* Pd2PtF9 (space group P321): optB86b-vdW (remark: doubtful: it includes the strain energy of another functional's geometry) energy of mixing from PdF3 and PtF3 in the P321 structure -1.375 meV/atom